When CoNi7 [Fm-3m] is calculated with GGA-PBEsol, the K_0 is 235 GPa.
We ran BEEF-vdW on NaAlSe2 [P-3m1] and found that its K_0 is 49 GPa.
When ordered Ta1.5Nb0.5Co [Fmm2, #42] is calculated with PET-OMat-S (machine-learned potential), the K_0 is 209 GPa.
When CdZn3Se3Te [P3m1, #156] is calculated with WC, the K_0 is 59 GPa.